compound & symmetry & method & ΔE$_{mix}$ vs. Cm Al$_2$PAs and Cm In$_2$PAs [meV per atom] \\
\hline
AlInPAs & Cm, no. 8 & PET-OMAD-S (machine-learned potential) & 1.579 \\